{"formula": "ordered CdMnSe0.5Te1.5", "sg": "P3m1", "case": "using the Cd2Zn2SeTe3 cell parameters", "xc": "r²SCAN", "remark": "without LO-TO splitting", "highest zone-center phonon frequency [cm⁻¹]": 214}
{"formula": "NiVCaAs2", "sg": "I-4m2", "xc": "PBEsol", "transverse speed of sound in a polycrystal [km/s]": 2.262, "elastic Debye temperature [K]": 290.4}
{"formula": "HgCaI2", "sg": "R-3m", "xc": "AM05", "remark": "doubtful: it includes the strain energy of another functional's geometry", "formation energy [eV per atom]": -1.21}
{"formula": "HfTi3S3Se5", "sg": "P3m1", "xc": "HSE06+D3(BJ)", "volume [Å³ per atom]": 20.2}